A Zn atom (bonded to 4 O; 3.44 Å from the defect) at an O vacancy (charge 0; the missing O was bonded to 1 In, 1 Ga and 1 Zn; nearest metals Ga at 1.5 Å, Zn at 1.8 Å, In at 1.8 Å, In at 3.4 Å and Zn at 3.4 Å) in amorphous InGaZnO₄ quenched at 3 K/ps was studied in r2SCAN (remark: not checked against measurements; a learned potential made the glass; with the core hole its sign may differ), where its initial-state Zn 1s binding-energy shift (relative to its element's mean in the defect-free film) equals -0.07 eV and its initial-state Zn 1s binding-energy shift (relative to the same atom without the defect) equals 0.17 eV.